First-principles data

| crystal | system | method | remark | log₁₀ of the Arrhenius prefactor for the surface reaction starting from the adsorbed state, in s⁻¹, at 250 °C | log k (base 10, k in s⁻¹) for the surface reaction from the adsorbed state at 250 °C |
|---|---|---|---|---|---|
| bare Cu(111) surface | reaction [C6H5N]H* + RuO4 → [C6H5N]ORuO2(OH)* at a full inhibitor layer of aniline (bound by aniline → C6H6N* + ½ H2; 5.4 per nm²), less one molecule per cell,, 1.48 nm² periodic slab, gas held at 10 Pa | transition-state theory on r²SCAN+rVV10 | not checked against measurements; the adsorbed precursor is ionized, so this holds only at about one per cell; with estimated vibrations | 12.3 | 3.0 |